Simulation summary

Compound & Space group & System & Theory & Remark & Result \\
\hline
Cu₂HgMg₁₅Rh₃ & C2/m & - & LDA & doubtful: it includes the strain energy of another functional's geometry & E_mix (ref. Mg₅RhCu and Mg₅RhHg, both P4/mmm) 1.716 meV atom⁻¹ \\
Mo₂Si₁₀TaW₂ & I4/mmm & Sb dopant on a Si site (Sb_Si) (next to 1 Mo, 5 Si and 4 W), with 10% antimony & r2SCAN & - & density of states within about 0.4 eV of the Fermi energy 0.235 states/eV per atom \\
CoGePr (100) & P4/nmm & 4.1 Å thin film & PBEsol & doubtful: the cells may be in different spin or electronic states, so their differences needn't come from the stated change & spin polarization ratio near the Fermi energy 94.77 % \\
ε-FeSi & P2₁3 & Sn dopant on a Fe site (Sn_Fe), with 3.12% tin & PBEsol & - & length of lattice vector a 4.431 Å; avg. dopant–NN distance (13 neighbors) 2.639 Å; per-atom volume change ΔV/V0 1.893 % \\
Co₂GeMn & I4/mmm & - & r2SCAN & - & length of lattice vector a 4.020 Å; c-axis length 5.685 Å; ρ_calc 8.872 g/cc; nearest-neighbor distance averaged over all atoms 2.462 Å; average distance d_avg from Mn to the 8 nearest atoms 2.462 Å \\
cubic GaPu₃ (311) & - & 4.0 Å thin film & PBEsol & not the ground state & magnetization M 4.57 μB per atom \\
AuLa₂LiO₂Se₂ & P-4m2 & neutral Au vacancy defect (v_Au), 32-site supercell, all Δμ = 0 relative to the elemental phases & WC & doubtful: it includes the strain energy of another functional's geometry & ΔEf 0.32 eV \\
Co₃Hf₂Sc₂ & R-3m & Nb dopant on a Sc site (Nb_Sc), 1 of 8 replaced & r²SCAN+SOC & - & energy of substitution 0.79 eV \\